First-principles data

HSE06 at r²SCAN's lattice predicts that B on Ga's site next to F on N's site in wurtzite GaN (P63mc) (charge +2, Cs symmetry) has a mean separation of the defect's boron atom from 3 neighbouring nitrogen atoms of 1.527 Å and a mean separation of the defect's fluorine atom from 3 neighbouring gallium atoms of 2.100 Å. RPBE at r²SCAN's lattice predicts that the B$_{Si}$ defect in β-Si$_3$N$_4$ (charge state 0, Cs symmetry) has a ⟨d(B–N)⟩ (defect B, 3 neighbors, 84-site cell, 1 k-point) of 1.594 Å.